Simulation summary

Within r2SCAN+rVV10, PuPaTl2S4 (space group P2/m, No. 10) is found to have an unscreened plasma frequency of 0.96 eV, a root mean square (RMS) electron velocity on the Fermi surface of 1.83 ×10⁵ m/s, a resistivity–mean free path product (ρλ) of 102 ×10⁻¹⁶ Ω m², a smallest intraband plasma frequency of 0.02 eV, a ħω_p (max) of 1.45 eV and a ρλ product along the best axis of 46.1 ×10⁻¹⁶ Ω m².
Ti3TaC2As2 (space group P3m1) was studied in r2SCAN, where its N_3d(E_F) of Ti in states/(eV·Ti atom) equals 0.77, its N_5d(E_F) of Ta in states/(eV·Ta atom) equals 0.65, its N_2p(E_F) of C in states/(eV·C atom) equals 0.092, its N_4s(E_F) of As in states/(eV·As atom) equals 0.016 and its N_4p(E_F) of As in states/(eV·As atom) equals 0.30.
Within r2SCAN+rVV10, Pb2CaAs2 (space group R-3m, No. 166) is found to have a heat of formation of -0.65 eV/atom.
Within r2SCAN, Na2Ca(CO3)2 (space group R-3) is found to have an electron effective mass of 1.30 m_0.